First-principles data

## α-rubidium telluride (010), 11.0 Å film
vdW-DF3-opt2 results
electron affinity χ: 2.12 eV
experiment: Rb2Te (phase not stated): electron affinity 0.5 eV

## Rb2AgAuH6 [I4/mmm], (100) surface, 5.8 Å film
LDA results
electron affinity χ: 2.06 eV

## Ti<sub>2</sub>ZrSe<sub>6</sub> [No. 12], 2D sheet, 1 layer
HSE06+D3(BJ) results
electron affinity χ: 5.16 eV

## KGeF<sub>2</sub>Cl (010) [No. 11], 11.7 Å film
r2SCAN+D3(BJ) results
electron affinity χ: 2.33 eV

## Ge<sub>2</sub>AlTaO<sub>6</sub>, 2D sheet
TASK results
electron affinity χ: 2.59 eV

## ZnGa4As4S [R3m], (11-20) surface, 6.0 Å film
GGA-PBEsol results
electron affinity χ: 4.77 eV

## ordered In<sub>0.5</sub>Ga<sub>0.5</sub>Te [No. 164], 2D sheet, 1 layer
HSE06+D3 results
remark: doubtful
electron affinity χ: 3.74 eV

## scheelite-type BiLiF<sub>4</sub> (001), 11.2 Å film
LDA results
electron affinity χ: 3.47 eV

## Al<sub>2</sub>In<sub>2</sub>NP<sub>3</sub> (11-20) [No. 156], 7.7 Å film
HSE12s results
electron affinity χ: 3.96 eV

## cadmium telluride (010) [No. 62], 9.5 Å film
GGA-PBEsol results
electron affinity χ: 3.81 eV
experiment: CdTe (F-43m): electron affinity 4.28 eV (p-type)

## VSiO<sub>3</sub> (001) [No. 15], 5.0 Å film
r²SCAN results
remark: not the ground state
electron affinity χ: 4.02 eV

## B<sub>3</sub>P<sub>2</sub>As (11-20) [No. 156], 9.8 Å film
HSE results
electron affinity χ: 4.71 eV

## Al<sub>2</sub>InP<sub>2</sub>As (010) [No. 8], 8.0 Å film
HSE results
electron affinity χ: 3.92 eV

## RbClF [I4/mmm], (110) surface, 8.4 Å film
GGA-PBEsol results
electron affinity χ: 3.05 eV

## BiTe<sub>2</sub> [No. 12], 2D sheet, 1 layer
HSE06+D3(BJ) results
electron affinity χ: 4.06 eV

## BiSn<sub>3</sub>LiTe<sub>5</sub>, film with its surfaces parallel to the (11-20) planes, about 9 Å thick (on the ordered crystal's own axes), with Ge for the outermost Sn
PBEsol+D3(BJ) results
electron affinity χ: 3.99 eV